HF-assisted peracetic acid oxidation of the Si–H bond in Si(SiH3)2F-H in water (Si cluster model), 3 extra waters included explicitly, relative to the preassociated etchant at 1 M, multistep oxidation path by LC-ωPBE-D3(BJ)/SMD//B3LYP-D4 (remark: this method missed its lab check) => Δ‡G at 25 °C (greatest increase from the reactants or any preceding local minimum) 113.3 kJ mol⁻¹, common logarithm of the transition-state theory (TST) rate per bond per second with 1 molar pre-associated etchant at 25 °C -7.0
cleavage of the Ga–N bond by HCl in water for the GaCl2(H2O)-NH2 cluster model of GaN, reactants plus 3 explicit H2O, preformed etchant complex conc. 1 M, incoming group attaches to the metal first by ωB97M-V/C-PCM//B3LYP-D4 (remark: this method missed its lab check; includes the metal's uptake of water; the metal may hold too few waters) => relative Gibbs energy of TS1 (Ga-Cl formation, 25 °C, separated reactants taken as zero) -4.8 kJ mol⁻¹, G_rel of transition state 2 (H transfer and Ga–N bond rupture, 25 °C, zero at the isolated reactants) 20.6 kJ mol⁻¹
Al(C2H5)3 adsorbed on the CO-precovered Al-terminated RuAl(100) surface (7.4 CO/nm²), supercell area of 1.07 nm² by optB88-vdW//rev-vdW-DF2 (remark: the same calculation in rev-vdW-DF2 missed its lab check on clean surfaces; the layer rearranges into a lower form than its reference; it binds differently on the clean surface) => E_ads − E_ads(clean surface), positive if weaker 0.32 eV
gaseous BCl(NMe3), name: chloro(trimethylamine)boron by G0W0@ωB97X-D3(BJ)//ωB97X-D3(BJ) (remark: not checked against measurements) => ionization energy of occupied level 11, counted from the highest, degenerate levels grouped 21.3 eV, ionization energy of occupied level 12, counted from the highest, degenerate levels grouped 24.1 eV, ionization energy of occupied level 13, counted from the highest, degenerate levels grouped 24.6 eV, ionization energy of occupied level 14, counted from the highest, degenerate levels grouped 30.3 eV
hydroxylated α-Al2O3(0001), with 15.3 bridging OH per nm², ordered monolayer of the aminosilane C10H16F9NSi (O-H* + R-SiMe2(NMe2) → O-SiMe2R* + HNMe2, R = 1H,1H,2H,2H-perfluorohexyl), 2.04 molecules per nm², 2 per cell by rev-vdW-DF2 => no. of gauche bonds in tails 1 per cell, average number of bonds between adsorbate and surface, N_b 1 per molecule, mean d(Si_mol–O_surf) 1.67 Å
NiCl2* → NiCl* + Cl* on Ni-precovered, Si-terminated NiSi2(111) (15.6 Ni/nm²), supercell area of 1.15 nm² by optB88-vdW//rev-vdW-DF2 (remark: the same calculation in rev-vdW-DF2 missed its lab check on clean surfaces' barriers; the clean surface's value is doubtful) => transition-state energy relative to that on the clean surface, both referenced to the gas phase -0.02 eV
O at an interstitial site in amorphous In-Ga oxide (In:Ga = 2:1 at. ratio), relative to (1/2)O2 with E_F at the CB minimum, site whose relaxed q = 0 state is a peroxy group, bonds in Å: first O to Ga 1.92 and In 2.18, second O to In 2.15 and 2.26 by HSE06 (relaxed in HSE06) (remark: a learned potential made the glass; not checked against measurements, and a related check on crystals missed; one site in one model) => energy required to form the defect in charge state 0 0.88 eV, energy required to form the defect in charge state -1 0.53 eV, energy required to form the defect in charge state -2 -0.76 eV
gaseous WCl5(OtBu), name: (tert-butoxo)pentachlorotungsten by G0W0@ωB97X-D3(BJ)//ωB97X-D3(BJ) (remark: not checked against measurements) => ionization energy of occupied level 1, counted from the highest, degenerate levels grouped 10.6 eV, ionization energy of occupied level 2, counted from the highest, degenerate levels grouped 11.3 eV, ionization energy of occupied level 3, counted from the highest, degenerate levels grouped 11.5 eV, ionization energy of occupied level 4, counted from the highest, degenerate levels grouped 11.5 eV, ionization energy of occupied level 5, counted from the highest, degenerate levels grouped 11.6 eV, ionization energy of occupied level 6, counted from the highest, degenerate levels grouped 12.9 eV